Within r2SCAN, an O atom (bonded to 3 In at 2.01 to 2.15 Å) in amorphous In-Ga-Zn oxide (In:Ga:Zn = 3:1:1) (defect-free, quenched sample 5) (remark: such values missed their lab check; a learned potential made the glass) is found to have a ¹⁷O C_Q of 4.62 MHz and a ηQ of 0.13.

Within ωB97M-V//r2SCAN+rVV10, the ligand transfer F* + SiCl2(CH3)2 → Cl* + SiFCl(CH3)2, which hands Cl to a top In atom (originally bonded to 6 F) on InF₃(01-12) surface (lateral cell area of 1.17 nm²) (remark: r2SCAN+rVV10 missed its lab check on barriers; a more strongly bound state lies off this path) is found to have a maximum energy climb along the path through desorption, from any state to a later one of 0.45 eV.

A Ga atom (bonded to 4 O; 2.96 Å from the defect) at interstitial H (charge -1; as a hydroxyl; nearest metals Zn at 2.5 Å, Ga at 2.5 Å, Zn at 2.6 Å, Ga at 2.7 Å and Zn at 2.8 Å) in amorphous Ga-Zn oxide (Ga:Zn = 1:2) was studied in r2SCAN (remark: such values missed their lab check; a learned potential made the glass; it may ionize in a larger cell; metals trap two of the electrons, and in HSE06 such forms are almost never as stable as charge +1), where its ⁷¹Ga quadrupole coupling constant (C_Q) equals 7.4 MHz and its ηQ equals 0.75.

an extra Ir atom in amorphous Si2N2O (charge 0, mean over cells) was studied in r2SCAN (remark: not checked against measurements; a learned potential made the glass; the guest binds to a flaw of the glass in some cells), where its Em (10 Å, from lowest-energy site) equals 3.61 eV.

Within r2SCAN, SnCu₃ (#59) (D0a, cell axes b < c < a, [100] uniaxial tensile loading, transverse and shear stresses relaxed) is found to have a separation of the neighboring copper atoms pulled apart most under tensile loading to 10% strain of 3.109 angstrom, a separation of the neighboring copper atoms pulled apart most under tensile loading to 10.6% strain of 3.114 angstrom, a separation of the neighboring copper atoms pulled apart most under tensile loading to 11.2% strain of 3.121 angstrom and a separation of the neighboring copper atoms pulled apart most under tensile loading to 12.5% strain of 3.134 angstrom.

An In atom (bonded to 5 O at 2.04 to 2.23 Å) (the higher in coupling of 2 such) in amorphous oxide of In and Zn in the atomic ratio 5:1 (undefected host, quenched structure no. 5) was studied in HSE06 on r2SCAN geometries (remark: such values missed their lab check, which had only other elements; a learned potential made the glass), where its ¹¹⁵In NQCC (C_Q) equals 139 MHz.

A C atom (in a molecule with no bond to the surface; bonded to 3 C and Pt) of intact adsorbed Pt(MeCp)Me3 on bare NiAl (110) substrate (surface concentration Γ = 1.08 nm⁻²) was studied in r2SCAN ΔSCF on r2SCAN+rVV10 geometries (remark: not checked against measurements), where its initial-state part of the C 1s shift (relative to C bonded to 3 C and Pt in gaseous Pt(MeCp)Me3, after adding the adsorbate-free surface's work function) equals 0.71 eV.

C on O's site next to Ta on Hf's site in HfZrO4 (Pc) (polar orthorhombic phase, Hf and Zr in alternate (001) planes, charge 0, spin 1/2, on the O site with 2 Hf and 1 Zr at a mean 2.11 Å, about C1 symmetry, nucleus: O with 1 Hf at 2.05 Å, 1 Ta at 2.11 Å and 1 Zr at 2.19 Å, 2.69 Å from the atom with the most spin) was studied in DD-PBE0 on HSE06 geometries (remark: this charge is never the stable one), where its isotropic ¹⁷O hyperfine constant A_iso equals -9.89 MHz, its anisotropic ¹⁷O hyperfine coupling constant b (A∥ = a + 2b) equals -6.74 MHz, its ¹⁷O quadrupolar coupling constant CQ equals 2.09 MHz and its site spin magnetisation (Voronoi-cell integration) equals 0.041 electrons.

An N atom (bonded to C and Ta) of intact adsorbed Ta(NtBu)(NEt2)3 on bare C54-phase TiSi₂(001) (surface concentration Γ = 0.64 nm⁻²) was studied in r2SCAN ΔSCF on r2SCAN+rVV10 geometries (remark: its lab check passed, but had no case like this; the thin slab distorts; the surface is metastable, as it has a lower form; partly dissociated, with a bond stretched by over 18%; at best metastable, as a reacted form is lower; a bond of the surface opens), where its N 1s binding energy (referenced to the Fermi level, calibrated to one measured line) equals 396.86 eV.

polar orthorhombic (Pca21) Hf0.5Zr0.5O2 with Tm on 6.25% of the cation sites and compensating vacancies on 1.56% of the O sites (stress-free, one quasi-random Hf15Zr15Tm2O63 cell) was studied in r2SCAN (remark: not checked against measurements), where its mean high-frequency relative permittivity equals 4.80.

Within ωB97M-V with measured sublimation enthalpies and rev-vdW-DF2's formation energy of the solid, the reaction Ru(tmm)(CO)3(g) + Al(C2H5)3(g) → RuAl(s) + 5/2 CH3CCH(g) + 5/4 C2H4(g) + 3 CO(g) + 3 H2(g) (tmm: trimethylenemethane) (remark: this method missed its lab check) is found to have a reaction enthalpy at 298 K of 5.35 eV.

Within r2SCAN, the point defect Cd_C in MoC (#187) (element-rich limits at μi = μi(pure element) or where a vacancy formation energy reaches zero, other compounds neglected) (remark: not checked against measurements) is found to have a dissolution energy of Cd from bulk Cd (Mo-rich) of 9.32 eV and a dissolution energy of Cd from bulk Cd (C-rich) of 9.75 eV.

Within rev-vdW-DF2, the decomposition of chemisorbed or physisorbed CH₂CHCH₂ to surface-bound CH₂CHCH and H on N/Ti-terminated TiN(100) is found to have a transition-state C–H bond length for the bond being broken of 1.50 angstrom, an imaginary frequency of the transition state (magnitude, rigid slab) of 856 cm^-1, a total net Bader charge of the adsorbed species in the TS geometry of -0.59 e and a ZPE correction to the forward barrier of -0.18 eV.

SiHCl₃* → SiCl₃* + H* on F-precovered, Si-terminated tetragonal MoSi₂(112) (14.5 F/nm²) (simulation cell of 1.24 nm² in the surface plane) was studied in harmonic transition-state theory on RPBE//rev-vdW-DF2 (remark: the surface itself rearranges; the layer has a lower arrangement that the search missed; the layer rearranges into a higher form than its reference, and a lower one may exist; may include a further rebuilding of the surface; may be too fast, as any rise to the separated fragments isn't counted; the reactant is unbound in this method, so this means little), where its lg(k_fwd/s⁻¹) at 200 °C equals -11.4, its lg(k_fwd/s⁻¹) at 300 °C equals -7.3 and its lg(k_fwd/s⁻¹) at 400 °C equals -4.4.

Within LAK on r2SCAN geometries, a Zn atom (bonded to 4 O; 3.57 Å from the defect) at an O vacancy (charge 0; the missing O was bonded to 3 Ga; nearest metals Ga at 1.4 Å, Ga at 1.6 Å, Ga at 2.0 Å, Zn at 3.4 Å and Ga at 3.5 Å) in amorphous Ga-Zn oxide (Ga:Zn = 2:1) (remark: such values missed their lab check; a learned potential made the glass) is found to have a ⁶⁷Zn quadrupole coupling C_Q (eQV_zz/h) of -26.2 MHz.

An O atom (bonded to 2 Hf at 2.06 to 2.59 Å and 2 Zr at 2.07 to 2.15 Å; 2.8 Å from the defect's centre; 2.9 Å into the orthorhombic Hf0.5Zr0.5O2 from the interface) at an O vacancy (charge +1; spin moment 1 μB; 4.5 Å into the orthorhombic Hf0.5Zr0.5O2 from the interface) in a stack of o-Hf₀.₅Zr₀.₅O₂(100) on a-SiO₂ was studied in HSE06 (remark: one small model of the interface; the alloy is an ordered stand-in), where its ground-state intrinsic atomic orbital charge q_IAO of O equals -0.77 e.

A free-standing 0.44 nm diameter [100] nanowire of TaC (Fm-3m) (6 atoms per repeat, as Ta3C3, 300 K, current along the wire) was studied in PBEsol + non-self-consistent spin-orbit coupling on rescaled r2SCAN geometries (remark: not checked against measurements; very sensitive to the Fermi level), where its ballistic-limit conductance (chemical potential shift Δμ = -0.2 eV) equals 1.00 G₀, its ballistic-limit conductance (chemical potential shift Δμ = -0.1 eV) equals 1.00 G₀, its ballistic-limit conductance (chemical potential shift Δμ = +0.1 eV) equals 1.93 G₀ and its ballistic-limit conductance (chemical potential shift Δμ = +0.2 eV) equals 2.73 G₀.

A Ga atom (bonded to 4 O at 1.82 to 1.89 Å) in Ga₂O₃ (amorphous) (undefected host, quenched structure no. 5) was studied in r2SCAN (remark: such values missed their lab check; a learned potential made the glass), where its ⁷¹Ga quadrupole coupling constant (C_Q) equals 18.7 MHz and its ηQ equals 0.26.

Within ωB97X-D3(BJ), the transition state of the gas-phase silylation W((CH3)3CN)2(N(CH3)2)2 + Si2H6 → W((CH3)3CN)2(N(CH3)2)(SiH3) + SiH3N(CH3)2 (singlet path) is found to have a magnitude of the imaginary wavenumber of 103 cm^-1, a length of the extra tungsten-silicon bond connecting the two reaction partners of 2.94 angstrom, a MBO of the extra W–Si bond between the two reactants of 0.20 and a Hirshfeld charge of the first reactant fragment of 0.19 e.

Within PW6B95-D3(BJ)//ωB97X-D3(BJ), a gas-phase HfF₄ + SiHCl → Hf(SiHClF)F₃ insertion intermediate (singlet state, old and new bonds both present) (remark: not checked against measurements) is found to have a ΔH(298 K) relative to separated reactants of -115.2 kJ mol⁻¹.

O-deficient, La-doped monoclinic Hf₀.₂₅Zr₀.₇₅O₂ (P21/c), 12.5% of cation sites holding La and 3.12% of O sites empty for charge neutrality (σ = 0, single SQS configuration, Zr₂₁Hf₇La₄O₆₂) was studied in r2SCAN+rVV10, where its angle between the a and c axes of the monoclinic cell (β) equals 98.3 degrees and its cell volume divided by the number of cation sites equals 36.19 Å³.

The etch step *Ga + *SbH2 + HF(g) → *Ga-F + SbH3(g) (HF turning SbH2 into SbH3; once the site has reacted with 2 HF) on adsorbate-free GaSb(110) (lateral cell area of 1.58 nm²) was studied in ωB97M-V//r2SCAN+rVV10 (remark: not checked against measurements; a better way to the gas may need less; a higher saddle may lie on the way; the reference surface relaxed to a lower form), where its maximum energy climb along the path through desorption, from any state to a later one equals 1.60 eV.

The v_O–N_O complex in rhombohedral perovskite AlLaO₃ (charge +3, C1 symmetry, local vibrational mode: the only one found about its light atoms, mainly a stretch of Al-N) was studied in r2SCAN (remark: its lab check passed, but had no case like this; may lie within the host's longitudinal optical band), where its isotopic shift in harmonic frequency on replacing the defect's ¹⁴N with ¹⁵N equals -5.3 cm^-1.

the aqueous cleavage of the Si-O bond of Si(OH)3-OC(O)CH3 (a cluster model of deposited SiO2) by water (neat H₂O, associative path, 3 added explicit H₂O) was studied in ωB97M-V/SMD//B3LYP-D4 (remark: this method missed its lab check; rough, as its top isn't a saddle), where its in vacuo electronic energy contribution to the free energy of activation at 25 °C equals 22.6 kJ mol⁻¹, its continuum solvation contribution to the Gibbs energy of activation at 25 °C equals -19.8 kJ mol⁻¹, its ZPE correction to the activation free energy at 25 °C equals 0.5 kJ mol⁻¹, its thermal enthalpy contribution to ΔG‡ at 25 °C equals -1.7 kJ mol⁻¹ and its −TΔS‡ at 25 °C equals 45.0 kJ mol⁻¹.